## Ge₂SSe, two-dimensional crystal
DFT-PBEsol results
ionization energy: 4.41 eV

## Ga₄SeS₃, two-dimensional crystal, -0.8% uniaxial strain in its plane, at right angles to a shortest lattice vector
r²SCAN+D3(BJ) results
remark: doubtful
ionization energy: 6.45 eV

## MgZnPI, two-dimensional crystal, +1% uniaxial strain in its plane, at right angles to a shortest lattice vector
PBE+D3(BJ) results
remark: doubtful
ionization energy: 3.26 eV

## AgInI2, sheet, +0.8% uniaxial strain along a shortest lattice vector
DFT-PBE results
ionization energy: 5.61 eV

## gallium monotelluride, two-dimensional crystal, +4% uniaxial strain in its plane, at right angles to a shortest lattice vector
PBEsol+D3 results
ionization energy: 5.23 eV

## TeMoO₆, two-dimensional crystal, +1.5% biaxial strain in its plane
DFT-PBEsol results
remark: doubtful
ionization energy: 7.69 eV

## germanium(II) selenide, two-dimensional crystal, +1.6% biaxial strain in its plane
HSE06@PBE results
ionization energy: 4.69 eV

## Bi₃SbTe₆, two-dimensional crystal
DFT-r2SCAN results
ionization energy: 5.37 eV

## GeBiSbTe₄, two-dimensional crystal, +3% biaxial strain in its plane
DFT-PBE results
remark: doubtful
ionization energy: 4.80 eV

## ZrTiP₂Cl₂, two-dimensional crystal, +2% biaxial strain in its plane
DFT-r2SCAN results
remark: doubtful
ionization energy: 5.84 eV

## copper tungsten sulfide, two-dimensional crystal, +4% uniaxial strain in its plane, at right angles to a shortest lattice vector
DFT-r2SCAN results
ionization energy: 5.88 eV

## Bi4S3Se3, sheet
DFT-PBE results
ionization energy: 5.80 eV

## MoTe2, sheet
HSE03 results
ionization energy: 5.13 eV

## palladium disulfide, two-dimensional crystal
HSE06@PBE results
ionization energy: 6.26 eV

## AgCrP₂Se₆, two-dimensional crystal
DFT-HSE06 results
ionization energy: 6.09 eV

## plumbous oxide, two-dimensional crystal, +6% uniaxial strain in its plane, at right angles to a shortest lattice vector
DFT (LDA) results
ionization energy: 5.10 eV

## SnGeSe₂, two-dimensional crystal
DFT (LDA) results
ionization energy: 5.04 eV

## SnSSe, sheet
DFT-r2SCAN results
remark: doubtful
ionization energy: 6.10 eV

## Mo₂SeTe₃, two-dimensional crystal
DFT-PBE results
remark: doubtful
ionization energy: 5.10 eV

## Sn₄S₃Se, two-dimensional crystal, +1.5% biaxial strain in its plane
RPBE results
remark: doubtful
ionization energy: 4.16 eV

## SnCdSe₂, two-dimensional crystal, on the lattice of SnHgSe2
DFT-PBEsol results
remark: doubtful
ionization energy: 5.47 eV

## InTe, sheet, +1% biaxial strain in its plane
PW91 results
ionization energy: 5.43 eV

## SnPtS2Se2, sheet
rSCAN results
ionization energy: 6.36 eV

## MoSSe, sheet, +2% biaxial strain in its plane
DFT-r2SCAN results
ionization energy: 5.73 eV

## CdPbO₂, two-dimensional crystal, -2% biaxial strain in its plane
HSE03 results
remark: doubtful
ionization energy: 4.61 eV

## tungsten(IV) sulfide, two-dimensional crystal
PBE0@PBE results
ionization energy: 6.30 eV

## diarsenic triselenide, two-dimensional crystal
DFT-HSE06 results
ionization energy: 5.89 eV

## CrOCl, sheet, +2.4% biaxial strain in its plane
DFT-PBEsol results
ionization energy: 5.74 eV

## tin(II) sulfate, two-dimensional crystal
DFT-r2SCAN results
ionization energy: 8.30 eV

## SnSc2Se2Te2, sheet
DFT-HSE06 results
remark: doubtful
ionization energy: 4.98 eV

## HfSSe, sheet, -0.5% biaxial strain in its plane
DFT (LDA) results
ionization energy: 5.74 eV

## HfZrTiSe₆, two-dimensional crystal, +1.5% biaxial strain in its plane
DFT-PBEsol results
ionization energy: 5.44 eV